[derived from HSE06, and from a hydrogen-like model (on r2SCAN's band mass), and from the study of a defect (r2SCAN, against HSE06's band edges)] Be2Al5Si2As9 [C222], Ga on Si's site: formation energy of ionised Ga at the valence-band top = 0.65 eV